formula	symmetry	theory	result	observed
Fe7Co9	No. 139	DFT (r2SCAN)	D_calc 8.659 g/cm3; mean NN distance 2.470 Å; lattice parameter a 7.218 Å; c lattice constant 6.782 Å; average nearest-neighbor distance at the 12-coordinate Co site 2.501 Å	-
VHf3S4Te4	No. 156	r²SCAN+rVV10	D_calc 6.586 g/cm3; mean NN distance 2.642 Å; lattice parameter a 3.723 Å; c lattice constant 25.74 Å; average nearest-neighbor distance at the 6-coordinate Hf site 2.654 Å	-
Ba2Al3FeO8	No. 143	hybrid DFT (HSE06)	D_calc 4.179 g/cm3; mean NN distance 1.912 Å; lattice parameter a 5.259 Å; c lattice constant 8.951 Å; average nearest-neighbor distance at the 4-coordinate Fe site 1.856 Å	-
selenium dioxide	No. 4	r²SCAN+D3(BJ)	D_calc 4.014 g/cm3; mean NN distance 1.691 Å; interaxial angle β in the conventional cell 92.28 degrees; average nearest-neighbor distance at the 2-coordinate Se site 1.721 Å	SeO2 (downeyite, P42/mbc): density = 4.161 g/cm³ (X-ray)